Computed values

trigonal SnMg<sub>4</sub>SiO<sub>8</sub> (space group No. 156), neutral Sn<sub>i</sub> center, 42-atom cell, from the pure elements by SCAN (remark: doubtful: it includes the strain energy of another functional's geometry) → formation energy 3.19 eV
rhombohedral Sn<sub>2</sub>VS<sub>6</sub> (space group No. 148), two-dimensional crystal, 1 layer by BEEF-vdW (remark: doubtful: the cells may differ in a second way, such as a distortion that only some of them made, so their differences needn't come from the stated change) → cleavage energy 0.21 J/m2